Computed values

Calculations on orthorhombic YZrFe$_{2}$Co$_{2}$ in Imm2 with LDA yield a density of states within about 0.2 eV of the Fermi level of 1.139 states/eV per atom, a spin polarisation near the Fermi level of -27.93 % and a largest spin moment on one atom of 1.754 μB. With LDA, we obtain for trigonal VMoSe$_{3}$S in P3m1 (at 3 GPa) a net magnetic moment of 0.00 μB/atom. Calculations on Mg4 S1 Se1 Te2 in Pm (at a pressure of 1.5 GPa) with LDA yield a hole mass (harmonic mean over directions) of 0.605 m_e. With PBEsol, we obtain for rhombohedral RuCo$_{2}$Ni$_{2}$Si$_{10}$ in R-3m (-1% biaxial strain in the (0001) plane) a strain normal to the (0001) plane of 0.675 %. With PBE, we obtain for monoclinic TaNO in C2/m (+2.25% shear strain between [001] and [010]) an energy relative to the unstrained cell of 1.308 meV/atom and a shear stress of 1.352 GPa. Calculations on monoclinic Ge$_{2}$SeTe in P2$_{1}$/m (+2.4% shear strain between [010] and [100]) with r²SCAN+rVV10 yield a calculated band gap of 0.31 eV. With optB88-vdW, we obtain for monoclinic Pt$_{2}$ZrGeN$_{4}$ in Cm a density of states within about 0.2 eV of the Fermi level of 0.545 states/eV per atom. Calculations on α-Si$_{3}$N$_{4}$ (+1.5% uniaxial strain along [1-100], other dimensions held) with PBEsol yield an energy relative to the unstrained cell of 2.740 meV/atom and a uniaxial stress, positive in tension of 5.887 GPa.